[r2SCAN+rVV10] F-43m InP(111)B on R-3m Bi2Se3(0001): work per unit area to separate the interface into two free surfaces = 0.382 J m⁻², minimum atom–atom distance between film and substrate = 3.09 Å, interfacial dipole = 0.0575 eV
[r2SCAN+rVV10] InP(100) grown on cubic CuI(100), fit 2: work per unit area to separate the interface into two free surfaces = 1.77 J m⁻², minimum atom–atom distance between film and substrate = 2.19 Å, interfacial dipole = -0.155 eV
[r2SCAN+rVV10] RbF(100) grown on Bi2GeO5(100): work per unit area to separate the interface into two free surfaces = 0.654 J m⁻², minimum atom–atom distance between film and substrate = 2.35 Å, interfacial dipole = -2.83 eV
[r2SCAN+rVV10] Fm-3m Ir(100) on Fm-3m Fe3Si(100), fit 2: work per unit area to separate the interface into two free surfaces = 6.80 J m⁻², minimum atom–atom distance between film and substrate = 2.56 Å, contact potential difference Φ(film) − Φ(substrate) = 1.45 eV
[r2SCAN+rVV10] HfO2(001) [Pbca] grown on BaS(100): work per unit area to separate the interface into two free surfaces = 0.965 J m⁻², minimum atom–atom distance between film and substrate = 2.53 Å, interfacial dipole = 2.50 eV
[r2SCAN+rVV10] monoclinic Al2O3(100) grown on InVO4(011): work per unit area to separate the interface into two free surfaces = 0.478 J m⁻², minimum atom–atom distance between film and substrate = 2.04 Å, interfacial dipole = 0.922 eV
[r2SCAN+rVV10] FePd(001) grown on MgO(100) (remark: this method failed a lab check: work of separation): work per unit area to separate the interface into two free surfaces = 0.926 J m⁻²
[r2SCAN+rVV10] cubic CdS(110) grown on ZnSnAs2(110): work per unit area to separate the interface into two free surfaces = 1.31 J m⁻², minimum atom–atom distance between film and substrate = 2.35 Å, interfacial dipole = 0.138 eV